Compound & System & Functional & Remark & Trap energy E$_T$ − E$_V$ for the +2/+1 transition, with E$_V$ of 4H-SiC [eV] \\
\hline
O occupying one C site near the interface between (11$\bar{2}$0)-oriented 4H-SiC and its SiO$_2$ overlayer & Δz = 2.5 Å into 4H-SiC from interface 1 & TASK & one site in one model; one charge is only metastable; the same calculation in HSE06 missed its lab check & -0.74 \\